DFT results

Formula; Space group; Case; Theory; Volume [Å³/atom]
PbSnS2; P4/mmm, tetragonal; -; DFT-PBEsol; 25
W6Ta; I4/mmm, tetragonal; (001) plane strained biaxially by +0.75%; PET-MAD-S 1.6 (machine-learned potential); 16